First-principles data

crystal, space group, method, volume [Å³ per atom]
Sn₂Pb₃S₂Te₃, "Cm, monoclinic", PBEsol, 29.2
ScZn₂GaAl, "Imm2, orthorhombic", PET-OMat-S (machine-learned potential), 17.4